{"compound": "solid Cr(C11H11)2 (C11H11 has SMILES Cc1ccc(C)[c-]2cccc12)", "system": "molecular crystal, space group Cc, Z = 2×4 in the conventional C-centred cell", "method": "r2SCAN-D4//rev-vdW-DF2", "remark": "the same calculation in rev-vdW-DF2 missed its lab check on differences between like compounds", "static energy of sublimation ΔE_sub, phonons and molecular vibrations excluded [kJ mol⁻¹]": 114.4, "molar enthalpy of sublimation at T = 298 K, taken as the electronic sublimation energy minus 2RT [kJ mol⁻¹]": 109.4, "ΔE_disp (D4 part of the static sublimation energy) [kJ mol⁻¹]": 77.7}
{"compound": "solid Mo(C5HF6O2)3", "system": "molecular crystal, SG P-3, 6 f.u./primitive cell", "method": "r2SCAN+rVV10//rev-vdW-DF2", "remark": "the same calculation in rev-vdW-DF2 missed its lab check on differences between like compounds", "static energy of sublimation ΔE_sub, phonons and molecular vibrations excluded [kJ mol⁻¹]": 157.7, "molar enthalpy of sublimation at T = 298 K, taken as the electronic sublimation energy minus 2RT [kJ mol⁻¹]": 152.8}
{"compound": "solid Hf(C5H9N2)4 (C5H9N2 has SMILES CC(=N)C=C(C)[NH-])", "system": "molecular crystal, space group P21/c, 8 formula units per primitive cell, hypothetical packing copied from the Zr analogue", "method": "r2SCAN-D4//rev-vdW-DF2", "remark": "the same calculation in rev-vdW-DF2 missed its lab check on differences between like compounds", "static energy of sublimation ΔE_sub, phonons and molecular vibrations excluded [kJ mol⁻¹]": 154.7, "molar enthalpy of sublimation at T = 298 K, taken as the electronic sublimation energy minus 2RT [kJ mol⁻¹]": 149.7, "ΔE_disp (D4 part of the static sublimation energy) [kJ mol⁻¹]": 101.6}
{"compound": "sublimation 1/2 In2(C7H16NO)2(tBu)4(s) → InC15H34NO(g) (C7H16NO has SMILES CC(C)(C)NCCC[O-])", "system": "molecular crystal, SG C2/c, 4 f.u./primitive cell, hypothetical packing from the Ga analog, disordered structure modeled as ordered", "method": "r2SCAN+rVV10//rev-vdW-DF2", "remark": "the same calculation in rev-vdW-DF2 missed its lab check on differences between like compounds", "static energy of sublimation ΔE_sub, phonons and molecular vibrations excluded [kJ mol⁻¹]": 136.3, "molar enthalpy of sublimation at T = 298 K, taken as the electronic sublimation energy minus 2RT [kJ mol⁻¹]": 131.3}
{"compound": "sublimation Li2(C11H26N3)2(s) → Li2(C11H26N3)2(g) (C11H26N3 has SMILES CN(C)CCN(C)CC[N-]C(C)(C)C)", "system": "molecular crystal, P21/c, Z = 4 (primitive cell), ordered model of the disordered structure", "method": "r2SCAN+rVV10//rev-vdW-DF2", "remark": "the same calculation in rev-vdW-DF2 missed its lab check on differences between like compounds", "static energy of sublimation ΔE_sub, phonons and molecular vibrations excluded [kJ mol⁻¹]": 141.0, "molar enthalpy of sublimation at T = 298 K, taken as the electronic sublimation energy minus 2RT [kJ mol⁻¹]": 136.0}
{"compound": "solid Y(C11H21Si2)3 (C11H21Si2 has SMILES C[Si](C)(C)c1cc[c-]([Si](C)(C)C)c1)", "system": "molecular crystal, space group P21/c, 4 formula units per primitive cell", "method": "rev-vdW-DF2", "remark": "this method missed its lab check on differences between like compounds; this functional's sublimation energies depend on the pseudopotentials", "static energy of sublimation ΔE_sub, phonons and molecular vibrations excluded [kJ mol⁻¹]": 181.2, "molar enthalpy of sublimation at T = 298 K, taken as the electronic sublimation energy minus 2RT [kJ mol⁻¹]": 176.3, "negative of the intermolecular lattice energy [kJ mol⁻¹]": 191.4, "single-molecule energy change on optimisation in vacuo from the solid-state geometry [kJ mol⁻¹]": -10.2}
{"compound": "solid Co(C8H15N2O)2 (C8H15N2O has SMILES CC([O-])=C(C)N=NC(C)(C)C)", "system": "molecular solid, space group P21212, 6 formula units in the primitive cell", "method": "r2SCAN+rVV10//rev-vdW-DF2", "remark": "the same calculation in rev-vdW-DF2 missed its lab check on differences between like compounds", "static energy of sublimation ΔE_sub, phonons and molecular vibrations excluded [kJ mol⁻¹]": 136.3, "molar enthalpy of sublimation at T = 298 K, taken as the electronic sublimation energy minus 2RT [kJ mol⁻¹]": 131.4}
{"compound": "solid Rh(C8H13O3)3 (C8H13O3 has SMILES CC([O-])=CC(=O)OC(C)(C)C)", "system": "molecular solid, P21/c, 4 f.u. per primitive cell, assumed isostructural with the iron analogue", "method": "PBE0-D4//rev-vdW-DF2", "remark": "the same calculation in rev-vdW-DF2 missed its lab check on differences between like compounds", "static energy of sublimation ΔE_sub, phonons and molecular vibrations excluded [kJ mol⁻¹]": 135.5, "molar enthalpy of sublimation at T = 298 K, taken as the electronic sublimation energy minus 2RT [kJ mol⁻¹]": 130.5, "ΔE_disp (D4 part of the static sublimation energy) [kJ mol⁻¹]": 171.8}
{"compound": "solid Mg(C5Me5)(C2H12B2N)(thf) (C2H12B2N has SMILES [BH3-][N+]([BH3-])(C)C)", "system": "molecular crystal, SG P21/c, 4 f.u./primitive cell", "method": "rev-vdW-DF2", "remark": "this method missed its lab check on differences between like compounds; this functional's sublimation energies depend on the pseudopotentials", "static energy of sublimation ΔE_sub, phonons and molecular vibrations excluded [kJ mol⁻¹]": 136.7, "molar sublimation enthalpy Δ_subH_m(298 K) [kJ mol⁻¹]": 132.0, "negative of the intermolecular lattice energy [kJ mol⁻¹]": 145.9, "single-molecule energy change on optimisation in vacuo from the solid-state geometry [kJ mol⁻¹]": -9.3}
{"compound": "the sublimation Ti2(C5Me5)2F6(s) → Ti2(C5Me5)2F6(g)", "system": "molecular crystal, space group P21/c, 6 formula units per primitive cell", "method": "r2SCAN-D4//rev-vdW-DF2", "remark": "the same calculation in rev-vdW-DF2 missed its lab check on differences between like compounds", "static energy of sublimation ΔE_sub, phonons and molecular vibrations excluded [kJ mol⁻¹]": 129.4, "molar enthalpy of sublimation at T = 298 K, taken as the electronic sublimation energy minus 2RT [kJ mol⁻¹]": 124.4, "ΔE_disp (D4 part of the static sublimation energy) [kJ mol⁻¹]": 77.2}
{"compound": "solid Mn(C2H12B2N)2 (C2H12B2N has SMILES [BH3-][N+]([BH3-])(C)C)", "system": "molecular crystal, SG I-42d, 4 f.u./primitive cell", "method": "PBE0-D4//rev-vdW-DF2", "remark": "the same calculation in rev-vdW-DF2 missed its lab check on differences between like compounds", "static energy of sublimation ΔE_sub, phonons and molecular vibrations excluded [kJ mol⁻¹]": 87.4, "molar sublimation enthalpy Δ_subH_m(298 K) [kJ mol⁻¹]": 83.3, "ΔE_disp (D4 part of the static sublimation energy) [kJ mol⁻¹]": 88.1}
{"compound": "solid Ti(C11H19N2)3(C4H6N3) (C11H19N2 has SMILES CC(C)(C)c1cc(C(C)(C)C)[n-]n1, C4H6N3 has SMILES Cc1n[n-]c(C)n1)", "system": "molecular crystal, space group P21/c, 4 formula units per primitive cell, an ordered model of a disordered crystal", "method": "r2SCAN-D4//rev-vdW-DF2", "remark": "the same calculation in rev-vdW-DF2 missed its lab check on differences between like compounds", "static energy of sublimation ΔE_sub, phonons and molecular vibrations excluded [kJ mol⁻¹]": 162.3, "molar enthalpy of sublimation at T = 298 K, taken as the electronic sublimation energy minus 2RT [kJ mol⁻¹]": 157.4, "ΔE_disp (D4 part of the static sublimation energy) [kJ mol⁻¹]": 122.4}